Simulation summary

* rutile GeO<sub>2</sub>(100) surface [#136], 4.4 Å film: PBE+D3 ionization potential 8.58 eV
* WMo<sub>6</sub> [#148]: SevenNet-0 (machine-learned potential) E<sub>form</sub> -0.01 eV per atom
* GeBiSbTe₄ [R3m], isolated sheet, layer number N = 1: DFT (LDA) (remark: doubtful: it includes the strain energy of another functional's geometry) E<sub>form</sub> -0.08 eV per atom
* Fe<sub>2</sub>CoNi(110) surface [#47], 3.9 Å film: DFT (LDA) surface energy per unit area 2.79 J/m^2
* Ru3RhAl4 [Im-3m], neutral Al-on-Rh antisite, 32-atom cell, from the pure elements: vdW-DF-cx (remark: doubtful: it includes the strain energy of another functional's geometry) defect formation energy 1.15 eV
* CoNiCu<sub>2</sub>Al<sub>6</sub> [#156]: DFT-r2SCAN (remark: doubtful: it includes the strain energy of another functional's geometry) E<sub>form</sub> -0.43 eV per atom
* B2 HfCo(110) surface [#221], 8.9 Å film: DFT-PBE surface energy per unit area 1.68 J/m^2
* ordered AlSe<sub>0.5</sub>S<sub>0.5</sub>, antimony atom occupying a selenium lattice site (SbSe) in a sheet, 1 in 9: DFT-HSE06 calculated largest E<sub>g</sub> near the Fermi energy 1.171 eV, calculated HOMO-LUMO energy gap ΔE<sub>HL</sub> 0.256 eV, maximum local spin moment 0.280 μ_B
* AlTaO<sub>4</sub> [#109]: DFT-r2SCAN unit-cell edge length a 6.470 Å, length of lattice vector c 5.920 Å, ρ<sub>calc</sub> 7.287 g cm⁻³, avg. NN distance r<sub>NN</sub> 1.906 Å, minimum atomic pair distance r<sub>min</sub> 1.884 Å; vs measured: AlTaO4 (alumotantite, Pbcn): density = 7.47 g/cm³
* YAs [I4/mmm]: DFT-PBE ρ<sub>calc</sub> 5.503 g cm⁻³, avg. NN distance r<sub>NN</sub> 2.913 Å, mean bond length at the As site for 6-fold coordination 2.913 Å; vs measured: YAs (Fm-3m): density = 5.59 g/cm³ (298 K)
* rocksalt CaSe(001) surface, 5.9 Å film: DFT-r2SCAN surface energy per unit area 0.43 J/m^2
* HfSnS<sub>4</sub> [#8]: MACE-MPA-0+D3(BJ) (machine-learned potential) cell volume per atom 21.9 Å^3/atom
* GaAl<sub>2</sub>As<sub>3</sub> [#71]: DFT-PBEsol E<sub>form</sub> -0.17 eV per atom
* Pb<sub>2</sub>Si<sub>3</sub>C<sub>5</sub>(100) surface [#5], 11.2 Å film: DFT-PBE surface energy per unit area 1.28 J/m^2
* Ta<sub>2</sub>O<sub>5</sub>(010) surface [#65], 6.5 Å film: LAK (remark: doubtful: it includes the strain energy of another functional's geometry) surface energy per unit area 0.78 J/m^2
* ordered Hf<sub>0.25</sub>Zr<sub>0.5</sub>Ti<sub>0.25</sub>O<sub>2</sub> [#3], arsenic atom occupying an oxygen lattice site (AsO) (site 4 of 4), 4.17% As: DFT-PBEsol maximum local spin moment 0.323 μ_B